First-principles data

TASK on r2SCAN+rVV10 geometries run on 2H-WS2 (P63/mmc) with V on 4.17% of the W sites (7.7×10²⁰ cm⁻³), bulk layered crystal, periodic array of neutral dopants, at the undoped r2SCAN+rVV10 lattice, no spin-orbit coupling (remark: not checked against measurements) finished: center of the conduction-band V d level relative to the valence band edge = 1.82 eV, E_min − E_VBM for the V d level in the conduction band = 1.34 eV, upper limit of the conduction-band V d level above the valence band maximum (VBM) = 1.95 eV, filling factor of the V d level inside the conduction band (CB) = 0.0 %, percentage vanadium character of the resonant V d level in the conduction band = 35 %